First-principles data

With r2SCANh, we obtain for CaV$_3$O$_8$ (P2$_1$/m) a calculated bandgap energy of 0.63 eV.